First-principles data

With SCAN+rVV10, we obtain for Pd2AgGa (space group P4/mmm) a DOS within ~0.2 eV of EF of 0.276 states/eV per atom and a mean Fermi velocity ⟨vF⟩ of 9.113 10⁵ m/s.
With PET-OMat-S (machine-learned potential), we obtain for NaAgCaPbCl₆ (space group R3) an E_form of -1.68 eV/atom.
Calculations on LiZrPtGa (space group F-43m) (+3% biaxial strain in the (001) plane) with optB88-vdW yield a strain-induced change in total energy of 12.53 meV per atom and a direction-averaged in-plane stress σip (positive for tension) of 4.252 GPa.
Calculations on In₂GaP₃ (indium gallium phosphide) (space group I4̄m2) (at 4 GPa) with r2SCAN meta-GGA (remark: without LO-TO splitting) yield a highest optical phonon frequency at Γ of 369 cm-1.